{"compound": "2H-ZnS", "system": "-1.5% uniaxial strain along [1-100]", "method": "HSE06@PBE", "calculated bandgap [eV]": 3.18, "experiment": "unstrained ZnS (2H, P63mc): band gap 3.91 eV (2 K, gap at Gamma)"}